## heavily gallium-doped 3C-SiC (F-43m, doping concentration 3.0×10²¹ cm⁻³, 6.25% C-site substitution), periodically repeated neutral dopants, lattice constants fixed at the undoped r2SCAN values, no SOC
TASK on r2SCAN geometries results
remark: not checked against measurements; its carriers are neither clearly free nor bound; the valence band edge is ill-defined
calculated mean energy of the second-lowest minority-spin impurity band in the gap (above the valence band edge): 1.12 eV
calculated bottom of the second-lowest minority-spin impurity band in the gap (above the valence band edge): 0.70 eV
calculated top of the second-lowest minority-spin impurity band in the gap (above the valence band edge): 1.51 eV
filling of the second-lowest minority-spin impurity band in the gap: 73 %
share on Ga of the second-lowest minority-spin impurity band in the gap: 31 %
share of the second-lowest minority-spin intragap impurity band carried by the host atoms adjacent to the Ga dopant: 24 %